DFT results

* amorphous phase of InGaZnO4 (3 K/ps quench), In atom (with a share of the trapped electrons; neighbours O at 2.16, 2.30, 2.33 and 2.42 Å; nearest metal Zn at 2.66 Å; 3.46 Å from the defect) at interstitial H (charge -1; as a hydroxyl; nearest metals Zn at 2.3 Å, Zn at 2.6 Å, Zn at 2.6 Å, In at 2.7 Å and Zn at 2.9 Å): HSE06 on r2SCAN geometries (remark: such values missed their lab check, which had only other elements; a learned potential made the glass; metals trap two of the electrons, and in HSE06 such forms are almost never as stable as charge +1; includes a lasting rearrangement of the glass) quadrupole coupling C_Q of ¹¹⁵In -315 MHz, field-gradient asymmetry η 0.28